gas-phase reaction BH2(NiPr2) → BH2(NHiPr) + propene | CCSD(T)//PBE0-D3(BJ) (remark: not checked against measurements) | reaction enthalpy at 298 K 67.9 kJ/mol
the gas-phase reaction Cd(OEt)2 → Cd(OH)(OEt) + C2H4 | PBE0-D3(BJ) (remark: not checked against measurements) | reaction enthalpy at 298 K 65.0 kJ/mol | molar reaction entropy Δ_rS_m at 298 K and 1 bar 168 J/(mol K)